First-principles data

| Crystal | Space group | Case | Theory | Remark | Equilibrium activation energy for diffusion by the Nb vacancy mechanism, relative to its most stable site (Nb-rich limit) [eV] | Equilibrium activation energy for diffusion by the Nb vacancy mechanism, relative to its most stable site (N-rich limit) [eV] |
|---|---|---|---|---|---|---|
| Nb$_{4}$N$_{3}$ | I4/mmm | Pt impurity, chemical-potential range limited by precipitation of the pure elements or by vacancies forming spontaneously, without other compounds as competing phases | RPBE on r²SCAN geometries | the same calculation in r2SCAN missed its lab check | 4.28 | 2.91 |